{"compound": "LuAgSi", "space_group": "P-62m, no. 189", "method": "r²SCAN+SOC", "remark": "The undoped crystal's own electrons and holes change the coefficient by 10 μV/K or more up to 10²¹ per cm³ at 300 K, up to 10²¹ at 600 K and up to 10²¹ at 900 K, and the second set's often at heavier doping and lower temperature too. Those values, of which some even have their sign reversed, hang on the overlap, and on giving electrons and holes the same relaxation time. r2SCAN can close a real gap. HSE06 gives these bands no gap", "undoped Seebeck coefficient (a, 300 K) [μV/K]": -5, "undoped Seebeck coefficient (a, 600 K) [μV/K]": 5, "undoped Seebeck coefficient (a, 900 K) [μV/K]": 18, "undoped Seebeck coefficient (c, 300 K) [μV/K]": -18, "undoped Seebeck coefficient (c, 600 K) [μV/K]": -22, "undoped Seebeck coefficient (c, 900 K) [μV/K]": -17}